zincblende GeSi, germanium-site bromine / r²SCAN with HSE06 band edges (remark: a charge may not be stable) / most positive stable charge state 2 e